According to DFT-r2SCAN, tetragonal CaMg2MnS4 (I4/mmm, tetragonal) (absolute temperature 300 K) has a lattice thermal conductivity along the a axis of 3.4 W m⁻¹ K⁻¹, a b-axis lattice thermal conductivity of 3.4 W m⁻¹ K⁻¹ and a lattice thermal conductivity along the c axis of 2.8 W m⁻¹ K⁻¹.
At the HSE06 + SOC level, orthorhombic ordered Sr0.5Ca1.5Sn (Pmc2_1, orthorhombic) shows a thermoelectric power of the undoped crystal at 300 K of -192 μV/K, a thermoelectric power of the undoped crystal at 600 K of -120 μV/K and a thermoelectric power of the undoped crystal at 900 K of -120 μV/K.